DFT results

We ran MACE-MPA-0 (machine-learned potential) on LaGeSn [I-4m2] and found that its formation energy is -0.59 eV/atom.
When a 2D sheet of tungsten disulphide is calculated with PET-MAD-S 1.6+D3(BJ) (machine-learned potential), the formation energy is -0.92 eV/atom.
We ran PW91 on a sheet of WSeTe (two layers, turned 180°, Te over W) (remark: doubtful) and found that its conduction band minimum below the vacuum level is 4.42 eV.
We ran PBE+D3(BJ) on a 2D sheet of tin(IV) sulfide (two layers, parallel, S over Sn) and found that its cell parameter a is 3.666 Å, its average nearest-neighbor distance ⟨dNN⟩ is 2.583 Å, its thickness excluding van der Waals radii is 8.900 Å and its center-to-center interlayer distance is 5.938 Å.